DFT results

r2SCAN gives Ce incorporated on the Ga sublattice (Ce_Ga) in rhombohedral indium gallium zinc oxide in R3m (ordered model, charge +1) a dNN(Ce–O) of 2.15 Å, a radial force constant of the shortest Ce–O pair of 8.9 eV/Å², a distance from Ce to each of its 2nd to 4th closest O neighbours of 2.15 Å, a k_stretch(Ce–O) for the 2nd–4th closest O atoms to Ce of 10.1 eV/Å², a 5th shortest Ce–O interatomic distance of 2.16 Å and a bond-stretching force constant k between Ce and its 5th closest O atom of 7.7 eV/Å².